Computed values

Crystal  Symmetry  Functional  Remark  V/N [Å³/atom]
Ti3TaAl2C2  P3m1  PET-OMat-S (machine-learned potential)  -  14.1
ordered Ga0.25Al0.75P0.5As0.5  P3m1  r2SCAN+rVV10  -  21.5
Sc3Ru2Pt  P4/mmm  DFT-PBEsol  -  16.3
ordered PtSn0.5Ge0.5Se  P2_1  DFT-PBEsol  -  19.4
Mn2CoAl2B2  Cmmm  DFT-r2SCAN  -  9.6
La2Ru2Al  C2/c  TM  -  21.6
Mo6CuPt  Pm-3  EAM (force field)  -  15.7
KHfTe2  R3m  DFT-r2SCAN  -  31.2
Sc3AuGa2  P4/mmm  DFT-r2SCAN  -  19.0
Co4RhNiAl6  Imm2  HISS  doubtful  12.2
Sc4Ni3In  C2/m  MACE-MPA-0 (machine-learned potential)  -  17.6
ordered HgSe0.5S0.5  Cm  DFT-PBEsol  -  27.1